DFT results

At the r2SCAN+D3(BJ) level, Mo2S3Se (space group P21/m, #11) ((001) in-plane biaxial strain of -1.2%) shows a maximum distance from Se to its first-shell neighbors of 2.514 angstrom and a lattice strain Δd/d0 of the (001) planes of 0.492 %. According to PBEsol, MnSe (space group Cmc21) (-2% uniaxial strain along [010]) has a maximum distance from Se to its first-shell neighbors of 2.469 angstrom and an average transverse strain of 0.665 %. At the PBE+D3(BJ) level, GeSbSe (space group Pnna) (-0.75% biaxial strain in the (001) plane) shows a maximum distance from Se to its first-shell neighbors of 2.404 angstrom and a lattice strain Δd/d0 of the (001) planes of 0.862 %. At the PBEsol level, Cu2SeSO8 (space group Amm2) shows a maximum distance from Se to its first-shell neighbors of 1.694 angstrom. According to PBE+D3(BJ), In4Se3S (space group Cm, #8) ((100) in-plane biaxial strain of -1.5%) has a maximum distance from Se to its first-shell neighbors of 2.652 angstrom and a lattice strain Δd/d0 of the (100) planes of 1.168 %. According to r2SCAN+D3(BJ), Sb4Se3Te3 (space group P-1) (+2% biaxial strain in the (001) plane) has a maximum distance from Se to its first-shell neighbors of 3.157 angstrom and a lattice strain Δd/d0 of the (001) planes of -2.119 %. According to rev-vdW-DF2, Ge4S2SeTe (space group Pm) (-2% uniaxial strain along [100]) has a maximum distance from Se to its first-shell neighbors of 2.612 angstrom and an average transverse strain of 0.649 %. According to PBEsol, KAg3Se2 (space group C2/m) (+0.8% biaxial strain in the (010) plane) has a maximum distance from Se to its first-shell neighbors of 2.729 angstrom and a lattice strain Δd/d0 of the (010) planes of -0.563 %. At the PBE+D3(BJ) level, Sn4S7Se (space group Cm, #8) ((100) in-plane biaxial strain of -3%) shows a maximum distance from Se to its first-shell neighbors of 2.667 angstrom and a lattice strain Δd/d0 of the (100) planes of 2.509 %. At the r²SCAN level, SnSSe (space group Cc, #9) (-1.6% uniaxial strain parallel to [010]) shows a maximum distance from Se to its first-shell neighbors of 2.542 angstrom and an average transverse strain of 0.334 %. At the PBE+D3(BJ) level, selenium disulphide (space group C2, #5) (pressure: 2 GPa) shows a maximum distance from Se to its first-shell neighbors of 2.436 angstrom and a volumetric change of -10.23 %. At the PBEsol level, Cs2CuNbSe4 (space group Fddd, #70) shows a maximum distance from Se to its first-shell neighbors of 2.424 angstrom.